First-principles data

When HgSeTe5Zn5 (P3m1) is calculated with Stillinger-Weber (force field), the shear modulus (VRH average) is 20.15 GPa, the aggregate Young's modulus Y (VRH) is 53.65 GPa, the second-order elastic constant C11 is 77.34 GPa, the second-order elastic constant C12 is 39.73 GPa, the second-order elastic constant C13 is 38.68 GPa and the second-order elastic constant C33 is 89.75 GPa.